HfSiO4 (I41/amd), +2% biaxial strain in the (110) plane by r²SCAN -> strain energy per atom 9.202 meV atom⁻¹, mean in-plane normal stress in the tension-positive convention 6.744 GPa
CuInS2 (copper indium sulfide) (R3m) by rSCAN (remark: doubtful: it includes the strain energy of another functional's geometry) -> relative energy vs. the I-42d polymorph 73.56 meV atom⁻¹
AsClI2Zn3 (Pm) by GGA-PBEsol -> calculated bandgap 1.05 eV
intermetallic FeNiZn2 (P4/mmm) by r²SCAN (remark: without LO-TO splitting) -> highest-frequency Γ mode without LO–TO splitting 262 cm⁻¹
AgBrCl (P21/m), +2% uniaxial strain along [010] by GFN1-xTB (tight binding) (remark: doubtful: it relaxed to a cell whose proportions differ from the given one's by over 8%) -> atomic volume 25.8 Å3/atom
intermetallic Co2PdSn4 (R-3m), +2.25% biaxial strain in the (0001) plane by HSE03 -> N(E) within ~0.2 eV of EF 0.476 states/eV per atom, strain energy per atom 11.01 meV atom⁻¹, mean in-plane normal stress in the tension-positive convention 3.944 GPa
RbI2 (rubidium iodide) (C2/m) by r²SCAN -> atomic volume 50.6 Å3/atom
In2AlN3 (indium aluminum nitride) (I-4m2), +1.5% biaxial strain in the (001) plane by r2SCAN-L -> strain energy per atom 3.393 meV atom⁻¹, mean in-plane normal stress in the tension-positive convention 2.566 GPa
intermetallic Ir3Zn (P-6m2) by r2SCAN+rVV10 -> N(E) within ~0.2 eV of EF 0.885 states/eV per atom, average vF 4.238 10⁵ m/s
GePd6Si2 (P-62m) by HSE06 -> calculated bandgap 0.00 eV
BaLa2HfO6 (barium lanthanum hafnium oxide) (R3), on the lattice of SrLa2HfO6 by r²SCAN -> lowest optical-branch frequency at the BZ center (negative for an imaginary mode) 98.61 cm⁻¹, orientationally averaged electronic relative permittivity εr,∞ 4.153, static refractive index n(0) averaged over directions 2.038, birefringence (ne − no) -0.063
LaAgSi (lanthanum silver silicide) (I-4m2) by r²SCAN -> heat of formation -0.56 eV atom⁻¹
AcCsSeTe (R3m) by BEEF-vdW -> atomic volume 43.7 Å3/atom
B3NP2 (P3m1) by LDA (remark: doubtful: it includes the strain energy of another functional's geometry) -> heat of formation -0.43 eV atom⁻¹
GaAl4P5 (Imm2), on the lattice of GaAl4As5 by HSE06 -> calculated min. direct gap 2.555 eV
intermetallic La3Ni2 (Fmmm) by HSE06 -> calculated bandgap 0.00 eV